First-principles data

Q: What does DFT (PBEsol) give for the band of the rock of CH3 bonded to Si (mixed with the rock of CH3 bonded to Mo and Si; the lower in wavenumber of 2 such; one mode per cell) at the reacting site after the step SiMe3(NMe2) → SiMe3* + NMe2* on clean Mo(110) surface (cell covering 1.1 square nanometres) (remark: not checked against measurements; the product may have lower forms)?
A: The integrated IR absorption intensity per cell, polarised along the surface normal is 1.3 km/mol.

Q: What does optB88-vdW//rev-vdW-DF2 give for the reaction of adsorbed MoI$_4$ with adsorbed SiI$_3$ to adsorbed MoI$_3$ and adsorbed SiI$_4$ on Mo/Si-terminated tetragonal MoSi$_2$(110) (remark: the same calculation in rev-vdW-DF2 missed its lab check; close to its periodic image, so may depend on the cell's size; no saddle was found on the path; the top lies below the separated reactants or products)?
A: The top of the proposed energy profile, referenced to the individually adsorbed reactants is 0.88 eV.

Task: estimate the HSE06 hybrid DFT result for O_i near the m-HfO$_2$(001)/a-SiO$_2$ interface (0.3 Å into the monoclinic HfO2 from interface 2, bonded to 2 Si at charge +2, bonded to 2 Si at charge -2) (remark: one site in one model; the defect moves or rebonds away from this site; its depth differs with its charge; this method missed its lab check).
Answer: U_eff (q = +1) 0.38 eV and U_eff (q = 0) 1.32 eV

Task: estimate the PBEsol on HSE06 geometries result for the $\mathrm{Ca_{Sn}}$ defect in rutile tin(IV) oxide (charge 0, spin 1, about C2v symmetry, nucleus: Sn with 6 O at 1.96 to 2.14 Å, 2.14 Å from the atom with the most spin, mean of 2 alike) (remark: the isotropic part lacks core polarization).
Answer: a$_{iso}$(¹¹⁹Sn) 84.2 MHz and anisotropic ¹¹⁹Sn hyperfine coupling constant b (A∥ = a + 2b) 2.00 MHz

Q: What does HSE06 hybrid DFT give for Al on Si's site next to C on Si's site in 3C-SiC [F-43m] (3C polytype, charge 0, spin 1/2, about Cs symmetry, nucleus: Al with 4 C at 1.95 to 2.19 Å, part of the defect, 2.19 Å from the atom with the most spin) (remark: the isotropic part lacks core polarization)?
A: The smallest-magnitude principal value of the ²⁷Al hyperfine tensor is -18.4 MHz, the intermediate-magnitude principal value of the ²⁷Al hyperfine tensor is -57.0 MHz and the largest-magnitude principal value of the ²⁷Al hyperfine tensor is -57.8 MHz.

Task: estimate the PBEsol on r²SCAN geometries result for K diffusion by exchange with a vacancy in ScAl [Pm$\bar{3}$m] (substitutional on the Sc site, paired with a Sc vacancy, chemical potentials limited by the elemental phases or spontaneous vacancy formation, competing compounds neglected) (remark: the same calculation in r2SCAN missed its lab check; the whole cell distorts, so it may depend on the cell's size; may not be converged with the cell's size; an upper bound; diffusion in real samples may be far faster).
Answer: E$_a$ for diffusion, equilibrium c$_v$, Sc-rich 3.04 eV and E$_a$ for diffusion, equilibrium c$_v$, Al-rich 2.11 eV

Q: What does r²SCAN+rVV10 give for the etch step *ReO3 + *Cl → ReO3Cl(g) (the Re is an adatom, and takes Cl from the terrace) on Re(0001) with 1.0 Cl/nm² on the terrace (simulation cell with a 1.05 nm² cross-section parallel to the surface)?
A: The ZPE correction to ΔE$_r$ to the separated products is 0.00 eV.

Q: What does LAK on r²SCAN geometries give for MgZnO2 (Pmc21) with Sb on 3.12% of the Zn sites (6.6×10²⁰ cm⁻³) (ordered alloy, periodic array of neutral dopants, at the undoped r2SCAN lattice, site symmetry m, no spin-orbit coupling) (remark: not checked against measurements; another form is close in energy, and other methods may prefer it; one dopant per cell can't show mixed charge states)?
A: The ratio of free-electron concentration to dopant concentration is 1.

Q: What does HSE06-D3(BJ)//r²SCAN+rVV10 give for the etch step (*N)2Si(OH)2 + H2O(g) + H2O(g) → (*N)Si(OH)3 + *NH + H2O(g) (H2O breaking the Si-N back bond, with a second H2O as the proton's relay; once the site has reacted with 1 H2O; the site also has a dative bond to *NH2) on β-Si$_3$N$_4$(0001) slab capped with 6.0 OH/nm² and 6.0 NH/nm² (computational cell spanning 1.50 nm² in the surface plane) (remark: r2SCAN+rVV10 missed its lab check on barriers; a better way to the gas may need less; a higher saddle may lie on the way; includes the relief of any strain from the step before; the saddle covers only part of the step; the surface is metastable, as it has a lower form)?
A: The overall reaction barrier, taken as the greatest climb from any state to a later one on the energy profile including desorption is 1.45 eV.

Q: What does r²SCAN on HSE06 geometries give for the $\mathrm{Y_{Al}}$-$\mathrm{V_{N}}$ associate in 2H-aluminium nitride (charge -1, spin 1, about Cs symmetry, nucleus: N with 4 Al at 1.88 to 1.91 Å, 4.2 Å from the atom with the most spin, mean of 2 alike) (remark: the ground state is unsure; in a test radical the isotropic part was over 25% off the all-electron value)?
A: The isotropic hyperfine parameter A$_{iso}$ of ¹⁴N is 6.92 MHz and the axial part b of the ¹⁴N hyperfine interaction (A∥ = a$_{iso}$ + 2b) is 0.82 MHz.

Q: What does DFT (PBEsol) give for wurtzite ZnO with Na on 16.7% of the cation sites and Y on 16.7% of the cation sites (stress-free, one quasi-random Zn32Na8Y8O48 cell) (remark: the same calculation in r2SCAN+rVV10 missed its lab check)?
A: The ε$_∞$ perpendicular to c is 4.37 and the high-frequency dielectric constant parallel to the c axis is 4.45.

Q: What does DD-r²SCAN give for the $\mathrm{La_{Al}}$-$\mathrm{Mg_{Al}}$ associate in alpha-aluminum(III) oxide [R$\bar{3}$c] (lowest-energy configuration for each charge state) (remark: not checked against measurements)?
A: The defect relaxation volume for q = 0 is 21.3 Å3.

Task: estimate the RPBE//r²SCAN+rVV10 result for the etch step *Pd + *F → PdF(g) (the Pd is an adatom, and takes F from the terrace) on Pd(111) with 1.0 F per nm² on its terrace (1.05 nm² cell) (remark: not checked against measurements; a higher saddle may lie on the way; its electronic state is in doubt).
Answer: forward activation energy 0.03 eV and reverse reaction barrier with the products still adsorbed 0.31 eV

Task: estimate the harmonic transition-state theory on optB88-vdW//rev-vdW-DF2 result for the reaction Ti(N(CH3)2)Cl* → TiCl* + N(CH3)2* on N/Ti-terminated TiN(100) (remark: the same calculation in rev-vdW-DF2 missed its lab check on barriers; an earlier saddle may be higher).
Answer: base-10 logarithm of the forward reaction rate constant in s⁻¹ at 200 °C -5.4, base-10 logarithm of the forward reaction rate constant in s⁻¹ at 300 °C -2.1, base-10 logarithm of the forward reaction rate constant in s⁻¹ at 400 °C 0.2 and log10 of the reverse rate constant in s⁻¹ at 300 °C, per site at unit coverages 11.5

Q: What does ωB97M-V/SMD//B3LYP-D4 give for the third TS of the aqueous Si(OH)$_2$F-OSi(OH)$_3$ + HF reaction (Si-O bond-breaking pathway, cluster model of SiO$_2$) (1 further explicit water, etchant at 1 mol/L, associative path; at this point: 2 H transfers)?
A: The Wiberg index of the scissile Si–O bond to the leaving group is 0.47, the IAO atomic charge at the Si centre is 1.97 e and the leaving O atom charge (IAO) is -0.96 e.

Q: What does HISS give for a •N≡Ga3 dangling bond with an added H, near the interface of Si$_3$N$_4$ on polar-face GaN (distance from interface 2 1.0 Å, within GaN, (000$\bar{1}$) N-face in contact with Si$_3$N$_4$) (remark: one site in one model; a nearby site is lower; a lower state of another sort isn't counted; a lower structure may be missing; a form with H as a separate proton is probably lower; not checked against measurements)?
A: The hydrogen binding energy (positive when bound, relative to the free atom) for a charge-conserving reaction at q = 0 is 4.38 eV.

Q: What does ωB97M-V//ωB97X-D3(BJ) give for gaseous Pt(N(CH3)2)F5 (remark: spin-contaminated; a species has a lower, rearranged form; strong spin-orbit coupling is left out)?
A: The relative energy of the triplet state (singlet taken as zero) is 13.0 kJ mol⁻¹.

Task: estimate the ωB97M-V//ωB97X-D3(BJ) result for gaseous NiH(dmap) (name: (1-dimethylamino-2-propoxo)hydridonickel) (remark: not checked against measurements; the ion is at best metastable).
Answer: adiabatic ionisation potential (AIP) 8.01 eV

Task: estimate the r2SCAN meta-GGA result for an O atom (bonded to 1 In and 2 Ga; 2.77 Å from the defect) at an O vacancy (charge +2; the missing O was bonded to 1 In and 2 Ga; nearest metals Ga at 2.5 Å, In at 2.7 Å, In at 3.4 Å, Ga at 3.6 Å and Ga at 3.7 Å) in amorphous In-Ga mixed oxide with a molar In-to-Ga ratio of 1:5 (remark: such values missed their lab check; a learned potential made the glass; includes a lasting rearrangement of the glass).
Answer: ¹⁷O quadrupole coupling C_Q (eQV_zz/h) 6.32 MHz and EFG tensor asymmetry 0.27

Q: What does RPBE//rev-vdW-DF2 give for SiH$_2$I$_2$* → SiH$_2$I* + I* on Br-precovered, Si-terminated Mo$_3$Si(110) (7.4 Br/nm²) (1.35 nm² of surface per periodic cell) (remark: not checked against measurements; the layer rearranges into a higher form than its reference, and a lower one may exist)?
A: The energy of reaction with all species adsorbed separately is 2.24 eV.

Task: estimate the PBEsol on r²SCAN+rVV10 geometries result for Lu/F co-substituted anatase TiO$_2$ with 1 Lu on the Ti sublattice and 1 F on the O sublattice per 16 f.u. (most favorable arrangement found, cell and ions relaxed, space group Pm, axes referred to ideal anatase, a ≤ b) (remark: this method missed its lab check).
Answer: ion-clamped dielectric constant in the a direction 6.32, b-axis optical permittivity 6.53 and high-frequency dielectric constant along c 5.94

Task: estimate the ωB97X-D3(BJ) result for the protolytic ligand substitution of InCl$_3$(g) with HN(CH$_3$)$_2$(g) that produces In(N(CH$_3$)$_2$)Cl$_2$(g) and releases HCl(g).
Answer: reaction entropy change ΔS at 298 K and a pressure of 1 bar -14.0 J/(mol K) and zero-point vibrational energy contribution to the heat of reaction -13.6 kJ mol⁻¹

Q: What does DD-PBE0 on HSE06 geometries give for the $\mathrm{N_{B}}$ defect in zinc-blende boron nitride (charge +1, spin 1/2, about C3v symmetry, nucleus: B with 4 N at 1.54 to 1.63 Å, 3.12 Å from the atom with the most spin, mean of 6 alike)?
A: The isotropic ¹¹B hyperfine coupling constant is 0.73 MHz, the axial part b of the boron-11 hyperfine tensor (where A∥ = a + 2b) is 0.84 MHz, the ¹¹B quadrupolar coupling constant C$_Q$ is 0.98 MHz and the spin density integrated over the atom's Voronoi cell is 0.002 electrons.

Task: estimate the r2SCAN meta-GGA result for an O atom (bonded to 1 In, 1 Ga and 2 Zn; 2.68 Å from the defect) at an O vacancy holding one H (charge +1; as H on metal; the missing O was bonded to 1 In, 1 Ga and 2 Zn; nearest metals In at 2.0 Å, Zn at 2.1 Å, Zn at 2.3 Å, Ga at 2.5 Å and In at 3.6 Å) in amorphous In-Ga-Zn oxide (In:Ga:Zn = 3:2:1) (remark: such values missed their lab check; a learned potential made the glass; includes a lasting rearrangement of the glass).
Answer: ¹⁷O quadrupole coupling C_Q (eQV_zz/h) -3.99 MHz and EFG tensor asymmetry 0.48

Q: What does LAK ΔSCF on r²SCAN geometries give for a Zn atom (neighbours O at 1.90, 1.91 and 1.94 Å; nearest metal Zn at 2.83 Å) in amorphous Ga-Zn oxide (Ga:Zn = 1:1) (defect-free, quenched sample 5) (remark: not checked against measurements; a learned potential made the glass)?
A: The Zn 2p chemical shift in binding energy, referenced to the average of all Zn sites in the defect-free film is 0.71 eV.

Task: estimate the RPBE//rev-vdW-DF2 result for the surface reaction cyclo[C(CHCH)CHCHCHCH](a) → CHCHCHCHCCHCH(a) on the Rh(100) facet.
Answer: intrinsic activation energy of the surface step, from the adsorbed reactant 1.07 eV

Task: estimate the rev-vdW-DF2 result for SiHCl3 adsorbed on Ru/Si-terminated CsCl-type RuSi(110) precovered with 7.2 Cl per nm² (0.97 nm² cell) (remark: this method missed its lab check on clean surfaces; an adsorbed state may be short-lived; it may split as it lands; it binds differently on the clean surface).
Answer: ΔE$_{ads}$ relative to the clean surface (positive = weaker adsorption) 0.01 eV

Task: estimate the HSE06 hybrid DFT result for Tc on Mg's site in MgO [Fm-3m] (charge 0, spin 1/2, about D4h symmetry, nucleus: O with 5 Mg at 2.03 to 2.09 Å and 1 Tc at 2.21 Å, 2.21 Å from the atom with the most spin, mean of 2 alike).
Answer: ¹⁷O hyperfine coupling (A$_{xx}$ + A$_{yy}$ + A$_{zz}$)/3 0.75 MHz, anisotropic part b of the ¹⁷O hyperfine interaction (A∥ = a$_{iso}$ + 2b) -0.02 MHz, quadrupolar coupling constant χ of oxygen-17 -2.40 MHz, asymmetry parameter of the electric-field-gradient (EFG) tensor 0.00, spin density integrated over the atom's Voronoi cell -0.004 electrons and net p-electron spin within the atom's projector augmented-wave sphere -0.005 electrons

Task: estimate the r2SCAN meta-GGA result for a Zn atom (neighbours O at 1.94, 1.95, 2.05 and 2.39 Å; H at 1.67 Å; nearest metal Zn at 2.93 Å; 1.67 Å from the defect) at interstitial H (charge -1; as H on metal; nearest metals Zn at 1.7 Å, Ga at 2.0 Å, In at 2.2 Å, In at 2.3 Å and Zn at 2.9 Å) in amorphous In-Ga-Zn oxide (In:Ga:Zn = 2:3:1) (remark: such values missed their lab check; a learned potential made the glass; usually not the lowest form at this charge; the sign means little, as η is near 1).
Answer: electric quadrupole interaction constant C_Q(⁶⁷Zn) 14.7 MHz and EFG tensor asymmetry 0.92

Q: What does HSE06+D3(BJ)//r²SCAN+rVV10 give for a 4-atom Fe cluster on monolayer WS2 (unreacted with the surface) (remark: the same calculation in r2SCAN+rVV10 missed its lab check; the flat form isn't level)?
A: The energy of the heaped or upright form relative to the flat-lying form is -0.14 eV.

Task: estimate the DFT (PBEsol) result for Co transport along the Σ5 (001) twist grain boundary in fcc Cu (remark: the same calculation in r2SCAN missed its lab check).
Answer: Co_Cu–V_Cu pair migration barrier along [310] 0.32 eV, Co_Cu–V_Cu pair migration barrier along [$\bar{1}$30] 0.32 eV, E$_m$(Co_i) along [310], interstitial or interstitialcy 0.27 eV and E$_m$(Co_i) along [$\bar{1}$30], interstitial or interstitialcy 0.27 eV

Task: estimate the HSE06 ΔSCF on r²SCAN+rVV10 geometries result for a C atom (in a molecule with no bond to the surface; bonded to H and 2 C; one of 2 alike) of intact adsorbed pyrrole on amorphous HfO2 with 6.7 OH per nm² (coverage 0.84 per nm²) (remark: its lab check passed, but had no case like this; one small patch, and a learned potential made the glass).
Answer: C 1s BE (vs. E$_{vac}$ of the adsorbate-free surface, one-point calibration to experiment) 289.13 eV